| Compound | Space group | System | Functional | Theoretical E_CBM − E_VBM of the bands used [eV] |
|---|---|---|---|---|
| zinc blende MgSe | No. 216 | temperature: 300, carriers: electrons, doping: 19 | r2SCAN's bands with HSE06's correction to the gap (without spin-orbit coupling) | 3.64 |
| LiSiB | No. 216 | temperature: 300, carriers: electrons, doping: 19 | r2SCAN's bands with HSE06's correction to the gap (without spin-orbit coupling) | 0.67 |